When K2BiF5 (Pnma, #62) is calculated with r²SCAN, the 3p orbital population per K atom (occupied states) is 6.0, the centre of gravity of the occupied K 3p states with respect to the top of the valence band is -10.76 eV, the 6s orbital population per Bi atom (occupied states) is 1.8, the centre of gravity of the occupied Bi 6s states with respect to the top of the valence band is -7.12 eV, the 6p orbital population per Bi atom (occupied states) is 1.0 and the centre of gravity of the occupied Bi 6p states with respect to the top of the valence band is -3.73 eV.

When Sc2Ag2Zn15 (R-3m) is calculated with r²SCAN, the ε′(633 nm) is -0.68 and the ε2 at 633 nm is 20.